DFT results

O interstitial solute at the 22° (10 -9 -1 7)/(5 -11 6 7) asymmetric GB in hcp-Ru, stability rank 2 (of 136 sites, from the most stable down) by ML interatomic potential, 0.84 solute atoms per nm² of area
functional: LAK + Landauer transport
remark: the same calculation in r2SCAN missed its lab check on pure metals' clean boundaries
added area-specific resistance vs. the undoped boundary: 0.032 fΩ m²
AR: 0.696 fΩ m²
mean electron reflectivity seen from the (10 -9 -1 7) grain: 52.0 %
mean electron reflectivity seen from the (5 -11 6 7) grain: 53.1 %
area-normalized Landauer conductance: 0.7553 ×10¹⁵ S/m²

C at the Σ11(332)[1-10] STGB in bcc Mo, interstitial solute, areal density 4.3 nm⁻²
functional: LAK + Landauer transport
remark: the same calculation in r2SCAN missed its lab check on pure metals' clean boundaries; may not be converged
added area-specific resistance vs. the undoped boundary: 0.148 fΩ m²
AR: 1.11 fΩ m²
⟨R⟩, average electron reflection probability: 56.1 %
area-normalized Landauer conductance: 0.5075 ×10¹⁵ S/m²

interstitial S at an asymmetric Σ75 (3 -4 0)/(2 -11 10) GB in fcc Cu, 52.2°, stability rank 1 (of 62 sites, from the most stable down) by ML interatomic potential, 1.04 solute atoms per nm² of area
functional: PBEsol + Landauer transport
remark: the same calculation in r2SCAN missed its lab check on pure metals' clean boundaries; the solute changed the boundary's structure
added area-specific resistance vs. the undoped boundary: 0.106 fΩ m²
AR: 0.301 fΩ m²
⟨R⟩, average electron reflection probability: 26.0 %
area-normalized Landauer conductance: 0.8647 ×10¹⁵ S/m²

H at the Σ3 (112)[1-10] symmetric tilt grain boundary in fcc Rh, interstitial, 2.83 solute atoms per nm²
functional: PBEsol + Landauer transport
remark: the same calculation in r2SCAN missed its lab check on pure metals' clean boundaries; may not be converged
added area-specific resistance vs. the undoped boundary: -0.010 fΩ m²
AR: 0.375 fΩ m²
⟨R⟩, average electron reflection probability: 46.3 %
area-normalized Landauer conductance: 1.234 ×10¹⁵ S/m²

Σ7(321)[-111] symmetric tilt GB of CsCl-type NiAl with P replacing Al, solute coverage 1.09 atoms/nm²
functional: LAK + Landauer transport
remark: the same calculation in r2SCAN missed its lab check on pure metals' clean boundaries; may not be converged
added area-specific resistance vs. the undoped boundary: 0.082 fΩ m²
AR: 0.873 fΩ m²
⟨R⟩, average electron reflection probability: 47.7 %
area-normalized Landauer conductance: 0.5459 ×10¹⁵ S/m²

RuAl (CsCl prototype) with Al replaced by Ru at the Σ5 [001](310) STGB, solute coverage 1.18 atoms/nm²
functional: r2SCAN + Landauer transport
remark: this method missed its lab check on pure metals' clean boundaries; may not be converged
added area-specific resistance vs. the undoped boundary: -0.030 fΩ m²
AR: 2.36 fΩ m²
⟨R⟩, average electron reflection probability: 75.5 %
area-normalized Landauer conductance: 0.3201 ×10¹⁵ S/m²